mBEEF run on NbFeP [Pnma] finished: formation energy = -0.8 eV/atom